Calculated properties

Calculations on Lu3HfN4 (lutetium hafnium nitride) [#65] with r2SCAN yield a theoretical density of 12.41 g/cm^3, an energy relative to competing phases of 0 meV per atom, a cohesive energy Ec of 6.88 eV atom⁻¹ and a DOS(EF) of 0.13 per eV per atom. Calculations on a substitutional Mg impurity at the Al site in orthorhombic Al2Mo3O12 with the study of a defect (r2SCAN, against HSE06's band edges) yield a ΔHf of the defect at EF = E_VBM + Eg/2 in its most favorable growth limit of 0.62 eV. Calculations on In3GaO6 (indium gallium oxide) [#206] with HSE06 yield a calculated Eg^dir of 2.87 eV, a theoretical density of 6.94 g/cm^3 and an energy relative to competing phases of 45 meV per atom. Calculations on Al2Ge2O7 [P21/c] with DD-r2SCANH with spin-orbit coupling yield a calculated electronic band gap of 7.40 eV.